Q: What does DFT-r2SCAN give for the 24 In atoms in amorphous InGaZnO4 (quenched structure 5, no defects) (remark: such values missed their lab check, which had only other elements; a learned potential made the glass)?
A: The mean size of the quadrupole coupling C_Q of ¹¹⁵In (over all) is 184 MHz, the mean size of the quadrupole coupling C_Q of ¹¹⁵In (over the 12 bonded to 5 O) is 178 MHz and the mean size of the quadrupole coupling C_Q of ¹¹⁵In (over the 11 bonded to 6 O) is 188 MHz.